aqueous dissociation ([Y(NO3)(H2O)7]^2+ = [Y(NO3)(OH)(H2O)5]^+ + H2O + H^+), ligand, in any protonation state: nitrate by ωB97M-V/SMD//B3LYP-D4 with 12 explicit outer waters (remark: this method missed its lab check; the method's mean absolute error on like measurements is 1.6 log units) -> acid ionization constant (pK_a) at 25 °C 8.3, standard Gibbs energy of reaction (ΔrG°) at 25 °C 47.5 kJ mol⁻¹
near-interface V_As in a pseudomorphic In0.5Al0.5As/In0.5Ga0.5As(001) heterostructure, 2.2 Å into the In0.5Al0.5As from interface 1, at a site bonded to 2 Al + 2 In by r2SCAN meta-GGA (remark: one site in one model; shallow levels aren't counted) -> lowest-energy charge state over the entire In0.5Ga0.5As bandgap 1 e